Simulation summary

With RPBE//rev-vdW-DF2, we obtain for loss of one I atom from adsorbed SiF2I2 to the surface, forming SiF2I* and I*, on Si-terminated Mo5Si3(110) (remark: not checked against measurements) an energy change of the surface reaction, each species adsorbed on its own of -1.63 eV. With r²SCAN+rVV10//rev-vdW-DF2, we obtain for cleavage of Si3H8* into SiH3SiH2SiH2* and H* on CoSi(100) with Co/Si termination and 1.9 preadsorbed EtCp per nm² (1.56 nm² cell) (remark: not checked against measurements; it may split as it lands; the slab's lower magnetic state isn't used) an energy change of the surface reaction, each species adsorbed on its own of -0.69 eV. Calculations on the etch step (*Si)3SiH + Br(g) → (*Si)3Si• + HBr(g) (Br• taking H) on Si(111), with one H on each top Si atom (1.15 nm² cell) with RPBE//r²SCAN+rVV10 (remark: not checked against measurements; the product is barely a minimum; without the halogen atom's spin-orbit coupling) yield a reaction energy from separated reactants to adsorbed products of -0.60 eV. Calculations on the reaction Si3H8* → SiH3SiHSiH3* + H* on Si-terminated NbSi2(10-12) precovered with 6.5 Br per nm² (1.53 nm² cell) with r²SCAN+rVV10//rev-vdW-DF2 (remark: not checked against measurements; the surface itself rearranges; an adsorbed state may be short-lived; the layer rearranges into a higher form than its reference, and a lower one may exist) yield an energy change of the surface reaction, each species adsorbed on its own of 0.09 eV. With RPBE//rev-vdW-DF2, we obtain for Ru(CO)5* + O* -> Ru(CO)4* + CO2* on Ru (0001) (remark: this method puts whole depositions too far uphill; a ligand is bound by another atom than usual) an energy change of the surface reaction, each species adsorbed on its own of 1.04 eV. Calculations on the reaction N-H* + VCl4 → N-VCl3* + HCl (first ligand exchange) on beta-Si3N4 (0001) surface, 6.0 NH2/nm² + 6.0 NH/nm² (1.50 nm² cell) with rev-vdW-DF2//r²SCAN+rVV10 (remark: not checked against measurements; other bonds change too) yield a ΔE_rxn from the separated reactants to the separated products of -0.22 eV, a reaction energy from separated reactants to adsorbed products, before desorption of -0.99 eV and an E_des (product) of 0.77 eV. Calculations on the reaction O-Pd(acac)* + HCOOH → O-Pd(O2CH)* + Hacac (co-reactant's ligand exchange; following O-H* + Pd(acac)2 → O-Pd(acac)* + Hacac; the grafted Pd is bonded to one O and one OH of the surface) on (101) surface of α-cristobalite SiO2 with 4.9 Q³ silanols per nm² (1.63 nm² cell) with RPBE//r²SCAN+rVV10 (remark: not checked against measurements; other bonds change too) yield a ΔE_rxn (separated reactants → separated products) of 0.74 eV and an energy cost of releasing the product molecule from the surface into the gas phase of -0.28 eV. With optB88-vdW//rev-vdW-DF2, we obtain for the elementary step Ta(CH3)(NH2)Cl2(ad) → Ta(CH3)Cl2(ad) + NH2(ad) on ε-TaN(10-11) terminated by N atoms (remark: this method puts whole depositions too far uphill) an energy change of the surface reaction, each species adsorbed on its own of -0.59 eV. With HSE06-D3(BJ)//r²SCAN+rVV10, we obtain for the etch step (*Ge)(*GeH)GeCl2 + Cl(g) → Ge-Cl-Ge, with the radical bridging the two atoms whose bond has parted (Cl• breaking the Ge-Ge chain bond; once the site has reacted with 1 HCl) on Ge(110) with one H on each top Ge atom (1.36 nm² cell) (remark: not checked against measurements; other bonds change too; without the halogen atom's spin-orbit coupling) a product energy with respect to the separated reactants of -2.19 eV. Calculations on the reaction SiH4(g) + NH2* → NH(SiH3)* + H2(g) (exchange with a surface group; the molecule's Si atom gives one of its own H atoms to the leaving group, and takes the surface's) at a surface Ga atom on GaN (10-10) surface, otherwise clean (a neighbouring N bears H, 1.32 nm² cell) with ωB97M-V//r²SCAN+rVV10 (remark: not checked against measurements; other bonds change too; the reference surface relaxed to a lower form; the surface rearranged as it relaxed) yield a ΔE_rxn from the separated reactants to the separated products of -1.53 eV, a reaction energy from separated reactants to adsorbed products, before desorption of -1.65 eV and an E_des (product) of 0.12 eV. With RPBE//rev-vdW-DF2, we obtain for the reaction RuH2(PF3)4* → RuH2(PF3)3* + PF3* on Al/Ru-terminated RuAl(110) (remark: this method puts whole depositions too far uphill; a pose with a barely broken bond is lower) an energy change of the surface reaction, each species adsorbed on its own of -2.50 eV. With RPBE//r²SCAN+rVV10, we obtain for the ligand transfer F* + CF3COOH → CF3COO* + HF, which hands CF3COO to a top Li atom (originally bonded to 5 F) on LiF(100) surface (1.18 nm² cell) (remark: not checked against measurements; the ligand ends on another atom) a ΔE_rxn (separated reactants → separated products) of 0.72 eV.